Calculated properties

Within scalar-relativistic r²SCAN, the isolated neutral Rh–I diatomic system (lowest electronic state found, interaction energy divided by the bare nuclear Coulomb repulsion) (remark: not checked against measurements) is found to have a screening function φ(1.4 Å) of 0.00182, a screening function φ(1.5 Å) of 0.00121, a screening function φ(1.6 Å) of 0.000770, a screening function φ(1.8 Å) of 0.000244, a screening function φ(2 Å) of -1.62e-05 and a screening function φ(2.2 Å) of -0.000142.
the reaction tmm* → CH2C(CH)CH2* + H* on Mo(111) (tmm: trimethylenemethane) was studied in rev-vdW-DF2 (remark: not checked against measurements), where its ΔE of reaction with adsorbates at infinite separation equals 0.00 eV.
A nitrogen–aluminum divacancy (VN–VAl) in wurtzite aluminum nitride (P6_3mc, hexagonal) (charge +1, spin 1/2, about C1 symmetry, nucleus: Al with 4 N at 1.88 to 1.90 Å, 4.62 Å from the atom with the most spin) was studied in r²SCAN on HSE06 geometries (remark: the isotropic part lacks core polarization), where its ²⁷Al isotropic hyperfine coupling constant equals 5.97 MHz and its ²⁷Al anisotropic hyperfine constant b (A∥ = a + 2b) equals 1.08 MHz.
Within DFT-r2SCAN, tetragonal (P42/nmc) Hf0.5Zr0.5O2 doped with 12.5 at.% Ce (cation basis) (epitaxial constraint: polar phase (111), biaxial strain 0%, orientation of lowest energy for this phase, 1 SQS, Hf14Zr14Ce4O64) (remark: not checked against measurements; the tetragonal cell is distorted, and is tetragonal only on average) is found to have a minimum pseudocubic lattice parameter of 5.128 angstrom, a middle pseudocubic lattice parameter of 5.144 angstrom and a pseudocubic long-axis length of 5.243 angstrom.
L21 GaCu2Sc (r2SCAN-relaxed structure) was studied in DFT-HSE06, where its areal ballistic conductance for transport normal to the (001) plane equals 0.513 ×10¹⁵ S/m², its areal ballistic conductance for transport normal to the (110) plane equals 0.525 ×10¹⁵ S/m² and its areal ballistic conductance for transport normal to the (111) plane equals 0.556 ×10¹⁵ S/m².
Within DFT-PBEsol, hexagonal wurtzite Al0.67Sc0.33N having Mg on 6.25% of its cation sites and compensating vacancies on 2.08% of its N sites (0 GPa, Al29Sc16Mg3N47 quasirandom supercell, single configuration) (remark: the same calculation in r2SCAN+rVV10 missed its lab check) is found to have an electronic dielectric constant in the basal plane of 5.54 and an extraordinary component of the high-frequency dielectric tensor, E ∥ c of 5.93.
Within DFT-PBEsol, Pb3Ca (Pm-3m, cubic) (remark: the lattice has imaginary phonons at 295 K in one or more functionals) is found to have a unit-cell parameter a of 4.862 angstrom. Experiment gives it a = 4.891 Å (AuCu3 type).
An O atom (bonded to 2 In and 1 Ga; 2.60 Å from the defect) at an O vacancy holding one H (charge +1; as H on metal; the missing O was bonded to 2 In and 2 Ga; nearest metals In at 2.2 Å, Ga at 2.4 Å, Ga at 2.4 Å, In at 2.8 Å and Ga at 3.4 Å) in amorphous In-Ga-O with In:Ga = 1:1 was studied in LAK on r²SCAN geometries (remark: such values missed their lab check; a learned potential made the glass), where its ¹⁷O quadrupole coupling constant (C_Q) equals 5.27 MHz.
Within DFT-r2SCAN, a freestanding 1.07 nm (001) film of titanium disilicide (Fddd, orthorhombic) (a < b < c, 5 atomic layers thick, T = 300 K, transport along [100]) (remark: not checked against measurements; magnetic here, unlike the bulk, perhaps spuriously; functionals differ widely on its moments) is found to have a width-normalized ballistic conductance of 5.91 G₀/nm, a ballistic conductance per unit cross-sectional area of 0.430 ×10¹⁵ S/m², a ballistic conductance per area normalized to the bulk value of 0.642, a σ/σ_bulk in the constant relaxation time approximation with τ = τ_bulk of 0.434 and a G↑/(G↑ + G↓) in the ballistic limit (↑ = majority spin) of 61 %.
An ordered monolayer of the thiol C18H38S (R-SH → RS* + H*, R = octadecyl, H* on a surface anion) on bare m-ZrO2(-111) surface was studied in rev-vdW-DF2 (remark: not checked against measurements; a small difference, which magnifies errors; at one density or more, protons moved, so the layer isn't quite the equation's product), where its grafting energy per additional molecule between grafting densities of 2.25 and 4.51 nm⁻² (negative = favourable) equals -2.2 eV.
Within PBEsol on rescaled r²SCAN geometries, a freestanding 1.11 nm (100) film of tungsten (Im-3m, cubic) (7-atomic-layer film with current flowing along [011] at 300 K) (remark: not checked against measurements; the relaxation wasn't fully converged; functionals differ widely on its moments) is found to have a ballistic conductance per unit width for a Fermi level shift of -0.2 eV of 10.6 G₀/nm, a ballistic conductance per unit width for a Fermi level shift of -0.1 eV of 12.0 G₀/nm, a ballistic conductance per unit width for a Fermi level shift of +0.1 eV of 14.0 G₀/nm and a ballistic conductance per unit width for a Fermi level shift of +0.2 eV of 14.2 G₀/nm.
Within transition-state theory on rev-vdW-DF2//r²SCAN+rVV10, the reaction Si4H10(g) → Si2H5* + Si2H5* (dissociative adsorption) at the two atoms of one dimer (bare Si and bare Si) on otherwise H-covered Si(001)-2×1 (2.36 nm² cell) (remark: r2SCAN+rVV10 missed its lab check on barriers; a lower path may exist) is found to have a decadic logarithm of the rate per available site in 1/s, from the gas phase over the barrier, at 1 Torr and 400 °C of -1.0, a decadic logarithm of the rate per available site in 1/s, from the gas phase over the barrier, at 1 Torr and 600 °C of -0.6, a decadic logarithm of the rate per available site in 1/s, from the gas phase over the barrier, at 1 Torr and 800 °C of -0.3, a decadic logarithm of the rate per available site in 1/s, from the gas phase over the barrier, at 1 Torr and 1000 °C of -0.1, a log10 k (s⁻¹) for barrier crossing from the adsorbed state, 400 °C of 7.0 and a log10 k (s⁻¹) for barrier crossing from the adsorbed state, 600 °C of 8.6.
Within HSE06 ΔSCF on r²SCAN+rVV10 geometries, an N atom (in C6H18HfN3; bonded to 2 C and Hf; one of 3 alike) of the adsorbed product of the step O-H* + Hf(NMe2)4 → O-Hf(NMe2)3* + HNMe2 on (0001)-oriented β-Si3N4 with surface concentrations of 6.0 × 10¹⁴ OH/cm² and 6.0 × 10¹⁴ NH/cm² (θ = 0.67 nm⁻²) (remark: not checked against measurements; the surface is metastable, as it has a lower form; the product may have lower forms) is found to have a N 1s ΔBE (ref.: N bound to 2 C and 1 Hf in gaseous Hf[N(CH3)2]4) of 0.33 eV.
A Ti vacancy defect (VTi) in rutile titanium dioxide (charge -4, atom: O with 2 Ti at 1.82 Å, 2.1 Å from the defect) was studied in r²SCAN ΔSCF (remark: such values missed their lab check), where its ΔEB(O 1s) relative to the perfect crystal equals -0.20 eV, its initial-state contribution to the O 1s core-level shift relative to the perfect crystal equals -0.08 eV and its screening contribution to the O 1s binding-energy shift with respect to the pristine crystal equals -0.12 eV.
The reaction AsH3(g) → AsH2* + H* (dissociative adsorption) at two bonded surface atoms (bare Ge and bare Ge) on otherwise H-passivated Si(110) surface (periodic surface cell, 1.25 nm²) was studied in RPBE//r²SCAN+rVV10 (remark: not checked against measurements), where its ΔE_ads before reaction (negative if bound) equals -0.02 eV and its E(product) − E(separated reactants) equals -1.07 eV.
Within ωB97M-V/SMD//B3LYP-D4, the aqueous cleavage of the Ge-H bond of GeH(GeH3)2-H (a cluster model of germanium) by water (helped by H3PO4) (direct mechanism with no adduct intermediate, 3 additional explicit waters, etchant concentration 1 mol/L) (remark: this method missed its lab check; ωB97M-V's barriers for Ge and SiGe are far above those from measured etch rates) is found to have a ΔE‡_elec(gas) contribution to ΔG‡ (25 °C) of 105.3 kJ/mol, a contribution of implicit solvation to the free energy of activation at 25 °C of -4.1 kJ/mol, a zero-point energy contribution to the Gibbs free energy of activation at 25 °C of -0.8 kJ/mol, a finite-temperature enthalpy correction to the Gibbs free energy barrier (without ZPVE) at 25 °C of -0.2 kJ/mol and an entropy correction (-TΔS) to the Gibbs activation energy at 25 °C of 57.5 kJ/mol.